Simulation summary

Formula  Case  Functional  Remark  Result
CH3Cl* → CH3* + Cl* on θ-CuAl2(101) (Al/Cu-terminated)  -  harmonic transition-state theory on RPBE//rev-vdW-DF2  -  log10 of the forward rate constant in s⁻¹ (200 °C) 3.5; log10 of the forward rate constant in s⁻¹ (300 °C) 5.0; log10 of the forward rate constant in s⁻¹ (400 °C) 6.0; log10 of the backward rate constant in s⁻¹ (300 °C, per site at unit coverages) -9.5; log10 of the reaction probability per collision from the gas (300 °C) -10.6
reaction TaH2(NH3)Cp2* → TaH(NH3)Cp2* + H* on N-terminated ε-TaN(10-11)  -  harmonic transition-state theory on optB88-vdW//rev-vdW-DF2  the same calculation in rev-vdW-DF2 missed its lab check on barriers; an adsorbate's ring lies on the surface, and has nearly left its metal  log10 of the forward rate constant in s⁻¹ (200 °C) 8.1; log10 of the forward rate constant in s⁻¹ (300 °C) 9.0; log10 of the forward rate constant in s⁻¹ (400 °C) 9.6; log10 of the backward rate constant in s⁻¹ (300 °C, per site at unit coverages) 5.1
loss of one H atom from adsorbed CH3CH to the Hf/N-terminated HfN(100) surface, leaving CH2CH* and H*  -  harmonic transition-state theory on rev-vdW-DF2  this method missed its lab check on barriers  log10 of the forward rate constant in s⁻¹ (200 °C) 7.4; log10 of the forward rate constant in s⁻¹ (300 °C) 8.3; log10 of the forward rate constant in s⁻¹ (400 °C) 8.9; log10 of the backward rate constant in s⁻¹ (300 °C, per site at unit coverages) 5.4
the reaction Mo((CH3)3CN)2(N(CH3)2)2* → Mo((CH3)3CN)(N(CH3)2)2* + (CH3)3CN* on Mo/Si-terminated tetragonal MoSi2(110)  -  harmonic transition-state theory on rev-vdW-DF2  this method missed its lab check on barriers  log10 of the forward rate constant in s⁻¹ (200 °C) 7.3; log10 of the forward rate constant in s⁻¹ (300 °C) 8.2; log10 of the forward rate constant in s⁻¹ (400 °C) 8.8; log10 of the backward rate constant in s⁻¹ (300 °C, per site at unit coverages) -9.0; log10 of the reaction probability per collision from the gas (300 °C) 0.0
the reaction CHCHN* → C2H2* + N* on Al-terminated Ni2Al3(10-11)  -  harmonic transition-state theory on optB88-vdW//rev-vdW-DF2  the same calculation in rev-vdW-DF2 missed its lab check on barriers; the surface itself rearranges; a much lower path may exist  log10 of the forward rate constant in s⁻¹ (200 °C) 1.0; log10 of the forward rate constant in s⁻¹ (300 °C) 3.1; log10 of the forward rate constant in s⁻¹ (400 °C) 4.6; log10 of the backward rate constant in s⁻¹ (300 °C, per site at unit coverages) -7.9
reaction HCOOH* + F* → HCOO* + HF* on Mo(321) precovered with 10.8 F per nm²  1.11 nm² cell  harmonic transition-state theory on rev-vdW-DF2  this method missed its lab check on clean surfaces' barriers  log10 of the forward rate constant in s⁻¹ (200 °C, per site at unit coverages) 5.3; log10 of the forward rate constant in s⁻¹ (300 °C, per site at unit coverages) 6.5; log10 of the forward rate constant in s⁻¹ (400 °C, per site at unit coverages) 7.3; log10 of the backward rate constant in s⁻¹ (300 °C, per site at unit coverages) 6.5
reaction CNH* → NH* + C* on Al-terminated D023-ZrAl3(110)  -  harmonic transition-state theory on optB88-vdW//rev-vdW-DF2  the same calculation in rev-vdW-DF2 missed its lab check on barriers  log10 of the forward rate constant in s⁻¹ (200 °C) 8.7; log10 of the forward rate constant in s⁻¹ (300 °C) 9.5; log10 of the forward rate constant in s⁻¹ (400 °C) 10.1; log10 of the backward rate constant in s⁻¹ (300 °C, per site at unit coverages) -1.5
reaction Al(C2H5)2* + RuCl4* → Al(C2H5)2Cl* + RuCl3* on the Al/Ru-terminated RuAl(110) surface  -  harmonic transition-state theory on rev-vdW-DF2  this method missed its lab check on barriers  log10 of the forward rate constant in s⁻¹ (200 °C, per site at unit coverages) 7.6; log10 of the forward rate constant in s⁻¹ (300 °C, per site at unit coverages) 8.4; log10 of the forward rate constant in s⁻¹ (400 °C, per site at unit coverages) 9.1; log10 of the backward rate constant in s⁻¹ (300 °C, per site at unit coverages) 9.9
the reaction Co(acac)3* → Co(CH3C(O)CHC(CH2)O)(acac)2* + H* on Si-terminated CoSi2(111) precovered with 2.0 acac per nm²  1.49 nm² cell, acac: acetylacetonate  harmonic transition-state theory on rev-vdW-DF2  this method missed its lab check on clean surfaces' barriers; may be too fast, as any rise to the separated fragments isn't counted  log10 of the forward rate constant in s⁻¹ (200 °C) -0.3; log10 of the forward rate constant in s⁻¹ (300 °C) 1.8; log10 of the forward rate constant in s⁻¹ (400 °C) 3.3; log10 of the reaction probability per collision from the gas (300 °C, if the layer doesn't block it) -9.7
the reaction Rh(CH2CHCH2)(CO)2* + H* → Rh(CO)2* + CH3CHCH2* on Rh(111) precovered with 9.9 H per nm²  1.01 nm² cell  harmonic transition-state theory on optB88-vdW//rev-vdW-DF2  the same calculation in rev-vdW-DF2 missed its lab check on clean surfaces' barriers; the saddle has no imaginary mode on a rigid slab; the barrier may be too low, as DFT didn't follow the whole path; DFT didn't follow the whole path; the saddle is mainly another motion than the bond's breaking; may be too fast, as any rise to the separated fragments isn't counted  log10 of the forward rate constant in s⁻¹ (200 °C, per site at unit coverages) -2.3; log10 of the forward rate constant in s⁻¹ (300 °C, per site at unit coverages) 0.5; log10 of the forward rate constant in s⁻¹ (400 °C, per site at unit coverages) 2.5
SiF(a) + H(a) → HF(a) + Si(a) on Pt(111)  -  harmonic transition-state theory on optB88-vdW//rev-vdW-DF2  the same calculation in rev-vdW-DF2 missed its lab check on barriers  log10 of the forward rate constant in s⁻¹ (200 °C, per site at unit coverages) -8.7; log10 of the forward rate constant in s⁻¹ (300 °C, per site at unit coverages) -4.9; log10 of the forward rate constant in s⁻¹ (400 °C, per site at unit coverages) -2.2; log10 of the backward rate constant in s⁻¹ (300 °C, per site at unit coverages) 10.0
the reaction HI* + Cl* → HCl* + I* on Ir(111) precovered with 7.8 Cl per nm²  1.03 nm² cell  harmonic transition-state theory on r2SCAN+rVV10//rev-vdW-DF2  the same calculation in rev-vdW-DF2 missed its lab check on clean surfaces' barriers; the layer rearranges into a higher form than its reference, and a lower one may exist; the barrier may be too high, as the path starts above the reactants' lowest state; the search may have missed a lower arrangement of the layer  log10 of the forward rate constant in s⁻¹ (200 °C, per site at unit coverages) 0.6; log10 of the forward rate constant in s⁻¹ (300 °C, per site at unit coverages) 2.6; log10 of the forward rate constant in s⁻¹ (400 °C, per site at unit coverages) 4.0; log10 of the backward rate constant in s⁻¹ (300 °C, per site at unit coverages) -4.9
reaction Ru(CH2CHCH2)2(cod)* → Ru(CH2CHCH2)(CH2CCH2)(cod)* + H* on Ru(0001) precovered with 7.5 CO per nm²  1.59 nm² cell, cod: 1,5-cyclooctadiene  harmonic transition-state theory on RPBE//rev-vdW-DF2  may be too fast, as any rise to the separated fragments isn't counted; the reactant is unbound in this method, so this means little  log10 of the forward rate constant in s⁻¹ (200 °C) 10.6; log10 of the forward rate constant in s⁻¹ (300 °C) 11.1; log10 of the forward rate constant in s⁻¹ (400 °C) 11.4
AlI3* + CuCl* → AlClI3* + Cu* step on the (001) facet of the η2 phase of CuAl with Al/Cu termination, Miller indices referred to axes b < c < a  -  harmonic transition-state theory on r2SCAN+rVV10//rev-vdW-DF2  the same calculation in rev-vdW-DF2 missed its lab check on barriers; the barrier may be too low, as DFT didn't follow the whole path  log10 of the forward rate constant in s⁻¹ (200 °C, per site at unit coverages) 8.0; log10 of the forward rate constant in s⁻¹ (300 °C, per site at unit coverages) 8.9; log10 of the forward rate constant in s⁻¹ (400 °C, per site at unit coverages) 9.6; log10 of the backward rate constant in s⁻¹ (300 °C, per site at unit coverages) 13.1
the reaction CH2CHCH* → C2H2* + CH2* on Al-terminated NiAl(100)  -  harmonic transition-state theory on r2SCAN+rVV10//rev-vdW-DF2  the same calculation in rev-vdW-DF2 missed its lab check on barriers  log10 of the forward rate constant in s⁻¹ (200 °C) 1.1; log10 of the forward rate constant in s⁻¹ (300 °C) 3.2; log10 of the forward rate constant in s⁻¹ (400 °C) 4.8; log10 of the backward rate constant in s⁻¹ (300 °C, per site at unit coverages) -1.1
the reaction Hf(CH3O)(MeCp)2(CH3)* + H* → Hf(CH3O)(MeCp)(CH3)* + MeCpH* on Si-terminated HfSi(210) (axes b < c < a)  MeCpH: 1-methylcyclopentadiene  harmonic transition-state theory on optB88-vdW//rev-vdW-DF2  the same calculation in rev-vdW-DF2 missed its lab check on barriers; the path may rise further; only an estimate, as no saddle converged  log10 of the forward rate constant in s⁻¹ (200 °C, per site at unit coverages) -2.7; log10 of the forward rate constant in s⁻¹ (300 °C, per site at unit coverages) 0.2; log10 of the forward rate constant in s⁻¹ (400 °C, per site at unit coverages) 2.2; log10 of the backward rate constant in s⁻¹ (300 °C, per site at unit coverages) -4.4